Calculated properties

Task: estimate the r2SCAN meta-GGA result for orthorhombic LiInS2.
Answer: r2SCAN-calculated gap in the absence of spin-orbit effects 2.76 eV
When it is measured, the band gap is 3.54 eV (single crystal).

Q: What does r2SCAN meta-GGA give for Rb2Zn3PdF12 (space group R-3m)?
A: The r2SCAN-calculated gap in the absence of spin-orbit effects is 1.10 eV.

Q: What does r2SCAN meta-GGA give for CoPSe (space group Pca21)?
A: The r2SCAN-calculated gap in the absence of spin-orbit effects is 1.07 eV.

Q: What does r2SCAN meta-GGA give for BaLuAgSe3 (space group Cmcm)?
A: The r2SCAN-calculated gap in the absence of spin-orbit effects is 1.62 eV.

Q: What does r2SCAN meta-GGA give for β-K2SO4-type Tl2SeO4?
A: The r2SCAN-calculated gap in the absence of spin-orbit effects is 3.82 eV.

Q: What does r2SCAN meta-GGA give for RbSeO3F (space group Pnma)?
A: The r2SCAN-calculated gap in the absence of spin-orbit effects is 4.34 eV.

Q: What does r2SCAN meta-GGA give for BaGaF5 (space group P2_1)?
A: The r2SCAN-calculated gap in the absence of spin-orbit effects is 6.95 eV.

Q: What does r2SCAN meta-GGA give for C11H16Cl2HgN4 (space group P-1)?
A: The r2SCAN-calculated gap in the absence of spin-orbit effects is 3.83 eV.

Task: estimate the r2SCAN meta-GGA result for NiO2 (space group R-3m).
Answer: r2SCAN-calculated gap in the absence of spin-orbit effects 1.48 eV

Task: estimate the r2SCAN meta-GGA result for C19H17ClO2 (space group P-1).
Answer: r2SCAN-calculated gap in the absence of spin-orbit effects 2.99 eV

Q: What does r2SCAN meta-GGA give for Na4BaSi2Se6 (space group C2)?
A: The r2SCAN-calculated gap in the absence of spin-orbit effects is 3.08 eV.

Task: estimate the r2SCAN meta-GGA result for CaBiSbO6 (space group P-31c).
Answer: r2SCAN-calculated gap in the absence of spin-orbit effects 2.21 eV